Computed values

[r2SCAN] a-In–Ga–Zn–O with cation ratio In:Ga:Zn = 1:2:1, O atom (bonded to 1 In, 1 Ga and 1 Zn; 2.89 Å from the defect) at an O vacancy holding one H (charge -1; as H on metal; the missing O was bonded to 2 Ga and 1 Zn; nearest metals Ga at 1.4 Å, Ga at 2.1 Å, Zn at 2.6 Å, Ga at 2.9 Å and Ga at 3.1 Å) (remark: not checked against measurements; a learned potential made the glass; it may ionize in a larger cell; metals trap two of the electrons, and in HSE06 such forms are almost never as stable as charge +1; without the cell's charged background, about 0.2 eV higher per unit of positive charge; with the core hole its sign may differ): initial-state O 1s core-level binding energy shift relative to the O average in the defect-free film = -0.34 eV, initial-state O 1s core-level shift (CLS) from the same atom's binding energy in the pristine structure = -0.01 eV
[collision-limit rate theory on CCSD(T)//ωB97X-D3(BJ)] gas-phase conversion of Sn(CH3O)Cl to Sn(CH3O)2 via protonolysis by CH3OH with release of HCl (remark: the same calculation in ωB97M-V missed its lab check on rates; no saddle was found, and the real rate may be far lower): upper bound on log10 k_HPL at 100 °C (k in cm³/molecule/s) = -18.9, upper bound on log10 k_HPL at 200 °C (k in cm³/molecule/s) = -17.1, upper bound on log10 k_HPL at 300 °C (k in cm³/molecule/s) = -15.9, upper bound on log10 k_HPL at 400 °C (k in cm³/molecule/s) = -15.0